DFT results

crystal, symmetry, theory, result
thallium mercury uranium chloride TlHgUCl6, P-31c, r2SCAN+rVV10, atomic volume 34.2 A^3/atom
Y-Pd-Zn compound Y2PdZn3, Pmm2, r2SCAN, L* 87; a* -4; b* (CIELAB color) 20; chroma C* 20
C16H19NO2S, P-1, HSE06, computed lowest direct bandgap 4.35 eV; computed electronic band gap E_g with SOC included 4.34 eV
EuAtBr, Pnma, HSE06, computed energy band gap 3.12 eV
Br2IOU, C2/m, r2SCAN+rVV10, net spin moment 0.00 μB/atom
O7SbSc3, C2221, r2SCAN, m_h* along a 0.88 m0; hole mass parallel to the c-axis 2.4 m0; hole effective mass along b 3.3 m0
Ni3CoTe8, C2/m, r2SCAN+rVV10, average atomic basin volume of nickel from Bader analysis 12.6 Å3; average atomic basin volume of cobalt from Bader analysis 12.1 Å3; average atomic basin volume of tellurium from Bader analysis 27.8 Å3
hafnium manganese silicide HfMnSi, P-62m, r2SCAN, magnitude of C_Q(Mn) 12.1 MHz; frequency of the uppermost Mn NQR line 3.62 MHz